Calculated properties

## oxygen-vacancy–sulfur complex near the interface of an amorphous HfO2 film on amorphous In2O3, 0.0 Å deep in a-HfO2, measured from interface 1
HISS results
remark: one site in one model; a lower state of another sort isn't counted; a lower structure may be missing; the defect moves or rebonds away from this site; includes a wider rearrangement of the stack; an unsure charge correction; its depth differs with its charge; not checked against measurements
energy of the passivation reaction exchanging atoms with orthorhombic S8 (negative if exothermic), Fermi energy at mid-gap of amorphous In2O3: -2.88 eV
E_pass for H2S passivation with H2 evolution, negative if exothermic, E_F = midgap of amorphous In2O3: -2.39 eV

## Al(CH3CH(CH2)CH3)2Cl adsorbed on Al-terminated D0₂₃-ZrAl3(110)
rev-vdW-DF2 results
remark: this method missed its lab check on binding energies; some starts fell apart, so it may be short-lived
harmonic Gibbs free energy of adsorption at 10 Pa and 200 °C: -0.17 eV
harmonic Gibbs free energy of adsorption at 10 Pa and 300 °C: 0.13 eV
harmonic Gibbs free energy of adsorption at 10 Pa and 400 °C: 0.43 eV

## amorphous ternary oxide containing gallium and zinc in a mole ratio of 5 to 1, O atom (bonded to 3 Ga; 3.86 Å from the defect) (the higher in coupling of 2 such) at an O vacancy (charge 0; the missing O was bonded to 3 Ga; nearest metals Ga at 1.5 Å, Ga at 1.7 Å, Ga at 2.9 Å, Ga at 3.0 Å and Zn at 3.5 Å)
LAK on r2SCAN geometries results
remark: such values missed their lab check; a learned potential made the glass
nuclear quadrupole coupling constant C_Q of ¹⁷O: 5.13 MHz

## Si (P6_3/mmc), cleavage along the (0001) plane, hex-diamond structure, cleavage through the 2.37 Å gap between atomic planes
PBEsol on rescaled r2SCAN geometries results
remark: not checked against measurements; may depend on the slab's thickness
relaxed work of separation W_sep in the 1×1 surface cell (both surfaces combined): 3.35 J m-2

## SiH3CH3* → CH3* + SiH3* step on Si-terminated TaSi2(10-12) already holding 3.9 N(CH3)2* per nm², 1.53 nm² surface supercell
harmonic transition-state theory on r2SCAN+rVV10//rev-vdW-DF2 results
remark: the same calculation in rev-vdW-DF2 missed its lab check on clean surfaces' barriers; the layer rearranges into a higher form than its reference, and a lower one may exist; only an estimate, as no saddle converged
log10(reaction probability per collision from the gas) at 300 °C, site blocking by the layer ignored: -21.5

## (0001) face of bare titanium, ordered monolayer of the amine C12H27N (R-NH2 → RNH2*, R = dodecyl), molecules packed at 4.49 per nm², 1 to a cell
BEEF-vdW on rev-vdW-DF2 geometries results
remark: not checked against measurements; r2SCAN+rVV10's magnetism here may be an artefact; without spin, though the layer may be magnetic
reaction energy per molecule relative to the uncoated surface and gas-phase molecules (negative = favorable): -1.66 eV

## the product complex of the gas-phase protolysis Ru(C2H5)Cp(CO)2 + CH3SH → Ru(C2H5)(CH3S)(CO)2 + CpH, singlet
ωB97M-V//ωB97X-D3(BJ) results
remark: not checked against measurements
enthalpy relative to the separated reactants at 298 K: 66.9 kJ mol⁻¹

## C on Ga's site with added H near the interface of Si3N4 on the polar faces of GaN, 5.7 Å into the GaN from interface 1, the Ga face, (0001), of GaN against Si3N4
HSE results
remark: one site in one model; the passivant doesn't stay bonded at the defect
net spin magnetic moment in charge state +1: 1 μB
maximum on-site spin moment from Hirshfeld partitioning, on C, charge state +1: 0.45 μB

## S at the coincidence boundary between Ir (111) and hexagonal wurtzite AlN (000-1) terminated by N, most stable interstitial site that displaces no host atom, one solute atom per 0.77 nm², matched at 4:3 surface cells, rotated by 30°, AlN strained by 1% and 1%
r²SCAN results
remark: not checked against measurements; an idealized interface, with no sites tried inside the AlN
segregation energy relative to a substitutional site in bulk Ir (negative = favorable segregation): -2.40 eV

## wurtzite AlN (P6_3mc), Tc-on-Al substitution, charge -2, spin 2, about Cs symmetry, nucleus: Al with 4 N at 1.81 to 1.90 Å, 3.24 Å from the atom with the most spin
HSE results
²⁷Al quadrupolar coupling constant: -5.21 MHz
quadrupolar asymmetry parameter η_Q: 0.22
site spin magnetisation (Voronoi-cell integration): 0.015 electrons
site-projected net spin of s character (PAW sphere): 0.002 electrons
N_p↑ − N_p↓ in the atom's PAW sphere: 0.003 electrons
N_d↑ − N_d↓ in the atom's PAW sphere: 0.004 electrons

## Ru(0001), with a quarter layer of O in hcp hollows (2×2), band of the antisymmetric C-H stretch of CH3 bonded to Si (6 modes per cell) at the reacting site after the step SiMe3(NMe2) → SiMe3* + NMe2*, 1.0 nm² supercell
rev-vdW-DF2 results
remark: not checked against measurements; the product may have lower forms
out-of-plane IR intensity per cell: 16 km/mol

## product-side complex on the gas-phase ligand-exchange pathway from SiHBr3 + AlH3 to SiH2Br2 + AlH2Br, spin singlet
ωB97M-V//ωB97X-D3(BJ) results
remark: not checked against measurements
enthalpy relative to the separated reactants at 298 K: -110.7 kJ mol⁻¹

## reaction RhF6(g) + B2H6(g) → Rh(s) + 2 BF3(g) + 3 H2(g)
CCSD(T) with measured sublimation enthalpies results
ΔH_298K for the reaction: -17.49 eV

## MoOF4* → MoF4* + O* on Mo(110) precovered with 7.1 CH3/nm², 1.12 nm² surface supercell
harmonic transition-state theory on rev-vdW-DF2 results
remark: this method missed its lab check on clean surfaces' barriers; the layer rearranges into a higher form than its reference, and a lower one may exist; any barrier to entering the layer is left out; may be too fast, as any rise to the separated fragments isn't counted
log10(reaction probability per collision from the gas) at 300 °C, site blocking by the layer ignored: 0.0

## amorphous In-Ga-Zn oxide (In:Ga:Zn = 4:1:1), O atom (bonded to 4 In; 2.75 Å from the defect) at an O vacancy holding two H (charge +2; as one H on metal and a hydroxyl; the missing O was bonded to 3 In and 1 Zn; nearest metals In at 2.1 Å, In at 2.3 Å, Zn at 2.3 Å, In at 2.6 Å and Ga at 3.3 Å)
r²SCAN results
remark: not checked against measurements; a learned potential made the glass; without the cell's charged background, about 0.2 eV higher per unit of positive charge; with the core hole its sign may differ
initial-state O 1s core-level shift (CLS) from the mean O binding energy in the defect-free film: 0.14 eV
defect-induced initial-state shift in the O 1s binding energy of the same atom: 0.31 eV

## (-111)-oriented monoclinic HfO2 with a hydroxylated surface holding 2.3 terminal OH, 2.3 bridged OH and 2.3 H2O per square nanometre, C atom (in C4H12NSi; bonded to 2 H, N and C; C-N 1.48 Å, C-C 1.52 Å) of the adsorbed product of the step O-H* + SiH2(NEt2)2 → O-SiH2(NEt2)* + HNEt2, coverage = 0.76/nm2
PBEsol ΔSCF on r2SCAN+rVV10 geometries results
remark: its lab check passed, but had no case like this; the product may have lower forms
binding energy E_b of the carbon 1s level with respect to the vacuum level of the surface without adsorbates (calibrated to one measured line): 290.71 eV